hexagonal La2O3 in P-3m1, Hf on La's site next to Hf on La's site, charge -1, spin 1/2, about C1 symmetry, nucleus: La with 7 O at 2.35 to 3.13 Å, 3.65 Å from the atom with the most spin by HSE (remark: this charge is never the stable one; the cell is far too small for this state; the isotropic part lacks core polarization) -> smallest-magnitude principal value of the HFC tensor A(¹³⁹La) 40.8 MHz, middle eigenvalue of the ¹³⁹La hyperfine interaction tensor (ordered by absolute value) 41.5 MHz, ¹³⁹La A-tensor principal component (largest in magnitude) 64.8 MHz